| Compound | Symmetry | Case | Method | Remark | Formation energy [eV] |
|---|---|---|---|---|---|
| ZrTiS4 | P-3m1 | neutral zirconium-site vacancy, in-plane strain: +1% biaxial, plane: (0001), cell size: 24 atoms, μi = μi(pure element) | LDA | doubtful: it includes the strain energy of another functional's geometry | 9.27 |
| SnSiC2 | P3m1 | neutral C vacancy (site 1 of 6), 36-atom cell, from the pure elements | PBEsol | - | 1.10 |
| Mg5In | P-62m | neutral magnesium-site vacancy (next to 3 In and 9 Mg), 36-atom cell, Mg-rich growth conditions | PBE | - | 0.50 |
| In2Ga3Al2As7 | P1 | neutral As vacancy (next to 2 Ga and 2 In), 28-atom cell, from the pure elements | PBEsol | - | 2.53 |
| Ge2BiSbTe5 | P1 | neutral bismuth self-interstitial, vs. pure elements, 36 atoms/cell | PBEsol | - | 0.19 |
| Pb2SSe | R-3m | neutral Pb vacancy, 28-atom cell, from the pure elements | r2SCAN | doubtful | 2.23 |
| InSbTe3 | - | neutral antimony-site vacancy in a sheet, vs. pure elements, 20 atoms/cell | PBE | doubtful: it includes the strain energy of another functional's geometry | 2.00 |
| lanthanum yttrium oxide | P3m1 | neutral lanthanum-site vacancy, vs. pure elements, 30 atoms/cell | PBEsol | - | 12.61 |
| Si4Ge3C | P-43m | neutral carbon self-interstitial, vs. pure elements, 32 atoms/cell | MACE-MPA-0 (machine-learned potential) | - | 1.33 |
| Pb4SSe3 | P4/mmm | neutral sulfur-site vacancy, vs. pure elements, 32 atoms/cell | MACE-MPA-0 (machine-learned potential) | - | 2.00 |
| Hf2Zr3NbN6 | P2/m | neutral oxygen in an interstitial position, vs. pure elements, 24 atoms/cell | MACE-MPA-0 (machine-learned potential) | - | -0.25 |
| CuPt-ordered GaInAs2 | R3m | neutral Ga vacancy, 28-atom cell, from the pure elements | PET-OMAD-S (machine-learned potential) | - | 2.25 |
| Ga4PAs3 | Pmm2 | neutral As-on-P antisite, 32-atom cell, from the pure elements | PBE+D3(BJ) | doubtful: it includes the strain energy of another functional's geometry | 0.21 |
| BiSb3Te6 | - | neutral antisite antimony on the tellurium sublattice (site 3 of 6) in a sheet, vs. pure elements, 20 atoms/cell | MACE-MPA-0 (machine-learned potential) | - | 0.88 |
| K2GeF6 | P-3 | neutral K vacancy, 27-atom cell, from the pure elements | r2SCAN | - | 7.88 |
| TiCoSi | P31m | neutral Si vacancy (next to 3 Co and 6 Ti), 27-atom cell, from the pure elements | LDA | doubtful: it includes the strain energy of another functional's geometry | 3.94 |
| Ge3Si3N8 | P31c | neutral silicon-site vacancy, vs. pure elements, 28 atoms/cell | LDA | doubtful: it includes the strain energy of another functional's geometry | 12.88 |
| In2GaAlO6 | R3 | neutral indium-site vacancy (site 2 of 2), vs. pure elements, 40 atoms/cell | LDA | doubtful: it includes the strain energy of another functional's geometry | 7.98 |
| In2GaAlN4 | P3m1 | neutral nitrogen-site vacancy (next to 3 Al and 1 Ga), vs. pure elements, 32 atoms/cell | PET-OMat-S (machine-learned potential) | - | 3.56 |
| Cd6S3Se2Te | P3m1 | neutral antisite selenium on the sulfur sublattice (site 2 of 3), vs. pure elements, 36 atoms/cell | PBE | - | -0.02 |
| CoNi3Si8 | Pm-3m | neutral nickel-site vacancy, vs. pure elements, 24 atoms/cell | MACE-MPA-0 (machine-learned potential) | - | 2.51 |
| La5Sb3 | P63/mcm | neutral lanthanum self-interstitial, 32-atom cell, Sb-rich growth conditions | BLYP | doubtful: it includes the strain energy of another functional's geometry | 3.62 |
| SnSiO4 | Pc | neutral oxygen-site vacancy (site 3 of 4), vs. pure elements, 24 atoms/cell | PBE+D3 | - | 3.15 |
| Al2AsSb | R3m | neutral Al vacancy (next to 1 As and 3 Sb), 28-atom cell, from the pure elements | PET-OMat-S (machine-learned potential) | - | 2.34 |
| Ga2AlN3 | Cmc21 | neutral antisite gallium on the aluminum sublattice, vs. pure elements, 24 atoms/cell | PET-OMAD-S (machine-learned potential) | - | 1.78 |
| delafossite AgAlO2 | R-3m | neutral Ag vacancy, 28-atom cell, from the pure elements | r2SCAN | - | 1.47 |
| Ge5SiN8 | Pm | neutral germanium-site vacancy (site 4 of 5), vs. pure elements, 28 atoms/cell | PBEsol | - | 9.29 |
| cubic SrTiO3 | Pm-3m | neutral Ti-on-Sr antisite, 40-atom cell, from the pure elements | SevenNet-l3i5 (machine-learned potential) | - | 4.65 |
| Ga3AlN4 | P3m1 | neutral gallium-site vacancy (site 3 of 3), vs. pure elements, 32 atoms/cell | WC | doubtful: it includes the strain energy of another functional's geometry | 7.37 |
| SnSi4C5 | R3m | neutral antisite tin on the silicon sublattice (site 1 of 4), vs. pure elements, 40 atoms/cell | rev-vdW-DF2 | doubtful: it includes the strain energy of another functional's geometry | 3.02 |
| SiGe | P-3m1 | neutral Ge-on-Si antisite, 36-atom cell, Si-rich | SevenNet-0 (machine-learned potential) | - | 0.01 |
| Mo2S2SeTe | P3m1 | neutral antisite selenium on the sulfur sublattice (site 1 of 2), in-plane strain: -3% biaxial, plane: (0001), cell size: 24 atoms, μi = μi(pure element) | PBE+D3(BJ) | - | 0.57 |